Simulation summary

crystal, symmetry, system, method, remark, surface energy [J m⁻²]
CdZn3Se4, I-42m, (102) surface, DFT-r2SCAN, -, 0.40
Al2Nb3, P4/mbm, (110) surface plane, DFT-r2SCAN, -, 2.56
HgTeTl2, R-3m, (10-14) surface plane, r2SCAN+rVV10, -, 0.31
NiAs-type ScTe, P63/mmc, (10-11) surface, DFT-PBEsol, -, 0.87
GdY3Fe4O12, Pm, (100) surface, DFT-r2SCAN, -, 1.42
altaite (PbTe), -, (100) surface plane, DFT-r2SCAN, -, 0.19
FeSi2, Fm-3m, (311) surface plane, DFT-r2SCAN, perhaps lowered by a distortion, 1.60
B3Ba5ClO9, C2221, (111) surface plane, DFT-r2SCAN, may be polar, 0.74